DFT results

Cs2PbF2Cl2 [I4/mmm], (100) surface, 7.3 Å film; r²SCAN; ionization potential (IP) 5.34 eV
CdInAsS [R3m], (11-20) surface, 10.6 Å film; GGA-PBEsol; ionization potential (IP) 5.32 eV